Calculated properties

[vdW-DF-cx] monoclinic SrN3F (P21/m, no. 11) (remark: doubtful): directionally averaged hole effective mass (harmonic mean) = 4.044 m_e
[PBEsol] tetragonal Ti4CoAg (P4/mmm, no. 123): softest optical mode frequency at q = 0 (negative if unstable) = 95.77 cm^-1
[HSE06] cubic La4InAgS8 (F-43m, no. 216): average volume per atom = 28.8 Å3/atom
[PBEsol] orthorhombic Hf2RuN (Immm, no. 71): B_0 = 177 GPa
[HSEsol] tetragonal V2Nb2CN3 (P4mm, no. 99): electronic density of states near the Fermi level (within about 0.2 eV) = 0.526 states/eV per atom
[r2SCAN-L] Zn2CdHgS3Se (Amm2), +1.5% biaxial strain in the (100) plane: average volume per atom = 23.9 Å3/atom
[M06] tetragonal LiBiOSe (P4/nmm, no. 129): calculated minimum direct band gap = 3.074 eV
[HSE06] orthorhombic Cs4Cd2SnSi (Amm2, no. 38): ΔH_f = -0.11 eV atom⁻¹
[PET-MAD-S 1.6 (machine-learned potential)] orthorhombic LiRhF4 (Cmmm, no. 65), +1.2% uniaxial strain along [010]: softest optical mode frequency at q = 0 (negative if unstable) = 20.14 cm^-1
[HSE06] AuAlO2 (Pna21): average volume per atom = 15.6 Å3/atom
[r2SCAN+D3(BJ)] monoclinic LaSe2Cl2 (C2/m, no. 12): calculated E_gap = 0.29 eV
[PBEsol] tetragonal SrCa2NAs (P4/mmm, no. 123): ΔH_f = -1.07 eV atom⁻¹
[PBEsol] MgBeH2F2 (C2): Γ-point frequency of the computational cell's topmost phonon branch = 1834 cm^-1
[SevenNet-l3i5+D3(BJ) (machine-learned potential)] tetragonal Mg2ZnN2 (I4/mmm, no. 139), -3.6% biaxial strain in the (100) plane: E_strain = 32.26 meV atom⁻¹, half-trace of the in-plane stress tensor (compression negative) = -12.95 GPa
[PBEsol] tetragonal Pd4Au4Ge (I4/mmm, no. 139): B_0 = 175 GPa
[LDA] AgInZrSe3 (P21/m) (remark: doubtful: it includes the strain energy of another functional's geometry): ΔH_f = -0.73 eV atom⁻¹